{"formula": "Si vacancy with added 3 H near the interface of pseudomorphic Si0.75Ge0.25 on Si(001)", "case": "at a depth of 3.4 Å in the Si from interface 1", "xc": "DFT-HSE06", "remark": "one site in one model; not checked against measurements", "binding energy (positive if bound) relative to 3 separate atoms of interstitial H 6.8 Å into the Si (Fermi level at the CBM of Si0.75Ge0.25) [eV]": 5.56}